{"formula": "4H-SiC", "sg": "P63mc", "case": "Na on C's site, 4H polytype, hexagonal (h) C site, charge +2, 1 unpaired electron, Na relaxed off the site, like an interstitial beside a vacancy", "xc": "HSE06 hybrid DFT", "remark": "from a small supercell, whose images affect the defect strongly; rough, as a distortion around the defect is nearly unstable", "radial force constant for the shortest Na–Si contact (counting Si atoms neighbouring Na or its unrelaxed site) [eV/Å²]": 8.8, "Na–C stretching force constant for the 2 nearest C atoms among the neighbors of Na and of its initial site [eV/Å²]": 2.0, "k_stretch(Na–Si) for the 2nd–3rd nearest Si neighbouring Na or its starting site [eV/Å²]": 7.0, "Na–C bond-stretching force constant (3rd to 4th closest C atoms among the neighbours of Na and of its original site) [eV/Å²]": 1.6, "Na–Si bond-stretching force constant (4th closest Si atom among the neighbours of Na and of its original site) [eV/Å²]": 1.3}